Computed values

Within r2SCAN+rVV10, rhombohedral HgIn (101̄4)/double perovskite Ca₃WO₆ (001) is found to have a shortest interfacial contact distance of 2.15 Å and an interface dipole of 1.81 eV.

Cmcm Y3Ge4(001) on Fm-3m Mg2Ge(111) was studied in r2SCAN+rVV10, where its shortest interfacial contact distance equals 2.60 Å and its interface dipole equals -0.11 eV.